crystal; symmetry; functional; remark; result
LiAg7; Fm-3m; DFT-PBEsol; doubtful: the k-mesh, or the interpolation on it, may be too coarse; N(E) within ~0.2 eV of E_F 0.287 states/eV per atom
Pb2ZrTiO6; Pmm2; DFT-PBE; doubtful; CBM effective mass 1.04 mₑ